According to PBEsol, a (100) film of Sc3SiSe (about 15 Å thick (on the ordered crystal's own axes), with Ga for the outermost Sc) has a work function of 4.56 eV.